Simulation summary

gaseous SiH2FCl⁺, doublet, cation of: chlorofluorosilane
functional: ωB97X-D3(BJ)
max. bond angle Cl-Si-H: 118 degrees
narrowest F–Si–H angle: 111 degrees
max. bond angle F-Si-H: 117 degrees
H-Si-H bond angle: 114 degrees